Simulation summary

MoRu2Al (Fm-3m)
functional: r²SCAN
average volume per atom: 14.1 A^3/atom